Computed values

Q: What does BSE on r²SCAN give for CAsOF7 (space group Cm)?
A: The X-ray linear dichroism (XLD) at the carbon K edge is 29.40 Mb and the BSE core-exciton binding energy of the first C K-edge peak is 7.4 eV.

Q: What does BSE on r²SCAN give for sodium cyanate (space group R3m, No. 160)?
A: The X-ray linear dichroism (XLD) at the carbon K edge is 23.00 Mb and the BSE core-exciton binding energy of the first C K-edge peak is 4.9 eV.